Simulation summary

SrRuCdH6 (space group Cm)
functional: rev-vdW-DF2
volume: 11.0 Å³/atom

Ga2Al2BP5 (space group R3m, No. 160), (10-10) biaxial strain, ε_∥ = +1.5%, ε_⊥ = 0
functional: r2SCAN
remark: without LO-TO splitting
highest zone-center phonon: 689 cm-1